Calculated properties

C11H16Cl2N2O2Zn (space group P-1) | r2SCAN+rVV10 | volume 9.5 Å³ per atom
C32H30N10O4S2 (space group P-1, #2) | r2SCAN+rVV10 | theoretical least direct gap 2.20 eV
Y6AgAl2 (space group Immm) | r2SCAN meta-GGA | resistivity times mean free path along worst axis 74.2 ×10⁻¹⁶ Ω m² | spin polarisation of current 17 %
In6La5Ba (space group P2/m, #10) | r2SCAN meta-GGA | volume 31.7 Å³ per atom
Cu2La2O5 (space group Pbam, #55) | r2SCAN meta-GGA | shear modulus 61.1 GPa | Young's modulus 159 GPa | Poisson ratio 0.30 | density 7.22 g/cm³ | hydrostatic bulk modulus 135 GPa | universal anisotropy index 0.66
PdZnCuO4 (space group Imma, #74) | r2SCAN meta-GGA | bulk modulus 169 GPa
AlW2V (space group P42/mmc, #131) | r2SCAN meta-GGA | resistivity times mean free path along worst axis 33.8 ×10⁻¹⁶ Ω m²
Ti3PdPt2ZnIn2 (space group Amm2) | r2SCAN meta-GGA | electrons per atom (filled shells, Zn 3d) 9.9 | band centre from the Fermi level (filled shells, Zn 3d) -7.36 eV | electrons per atom (filled shells, In 5s) 1.1 | band centre from the Fermi level (filled shells, In 5s) -6.47 eV | electrons per atom (filled shells, In 5p) 2.5 | band centre from the Fermi level (filled shells, In 5p) -3.32 eV
Fr3Rb2O8 (space group C2/m, #12) | HSE06 hybrid DFT | sizes of the largest moments within atomic spheres (O) 0.32 μB
Al3LuC3 (space group P63/mmc, #194) | r2SCAN meta-GGA | energy above hull 0.0 meV/atom | cohesive energy 5.89 eV/atom | density 5.73 g/cm³
C9H7AgN2 (space group P21, #4) | r2SCAN+rVV10 | elastic constant (C46) 0.2 GPa
TaMgN2 (space group P4/mmm, #123) | r2SCAN meta-GGA | bulk modulus 277 GPa